Simulation summary

When cubic Sc3GaO (Pm-3m, #221) is calculated with r2SCAN, the frequency of the highest phonon mode is 518 cm-1, the phonon band center is 241 cm-1, the Debye temperature from the mean phonon frequency is 461 K, the maximum phonon gap width Δω_max is 86 cm-1, the zero-point energy (ZPE) is 44.7 meV per atom and the constant-volume specific heat (Cv, 298 K) is 0.496 J g⁻¹ K⁻¹.